Calculated properties

At the PBEsol on HSE06 geometries level, Al on Si's site next to interstitial F in alpha-quartz SiO2 (P3221) (charge +1, spin 1/2, about C1 symmetry, nucleus: Si with 4 O at 1.59 to 1.66 Å, 1.66 Å from the atom with the most spin) (remark: a lower, rearranged state exists; HSE06, which gave the structure, may spread the hole too far; the isotropic part lacks core polarization) shows a ²⁹Si a_iso of 16.6 MHz and an anisotropic part b of the silicon-29 hyperfine interaction (where A∥ = a + 2b) of 0.13 MHz.

At the DD-PBE0 on HSE06 geometries level, P on C's site next to interstitial H in 4H-SiC (P63mc) (4H polytype, charge +1, spin 1/2, on the hexagonal site of C, about Cs symmetry, nucleus: Si with 3 C at 1.85 to 1.86 Å and 1 P at 2.18 Å, 3.88 Å from the atom with the most spin) (remark: this charge is never the stable one; the isotropic part lacks core polarization) shows a ²⁹Si a_iso of -72.8 MHz and an anisotropic part b of the silicon-29 hyperfine interaction (where A∥ = a + 2b) of -17.0 MHz.

According to DD-PBE0 on HSE06 geometries, P substituting for Si in Si2N2O (Cmc2_1) (charge 0, spin 1/2, about C1 symmetry, nucleus: Si with 1 O at 1.62 Å and 3 N at 1.71 to 1.73 Å, 3.02 Å from the atom with the most spin) (remark: this charge is never the stable one; the isotropic part lacks core polarization) has a ²⁹Si a_iso of -28.6 MHz and an anisotropic part b of the silicon-29 hyperfine interaction (where A∥ = a + 2b) of -1.98 MHz.

According to PBEsol on HSE06 geometries, interstitial vanadium (V, which isn't a vacancy) in diamond cubic Si (Fd-3m) (charge +1, spin 2, about D2d symmetry, nucleus: Si with 4 Si at 2.35 to 2.36 Å, 5.95 Å from the atom with the most spin, mean of 8 alike) (remark: the ground state is unsure; not a gapped ground state in this method; the isotropic part lacks core polarization) has a ²⁹Si a_iso of -3.43 MHz and an anisotropic part b of the silicon-29 hyperfine interaction (where A∥ = a + 2b) of -0.20 MHz.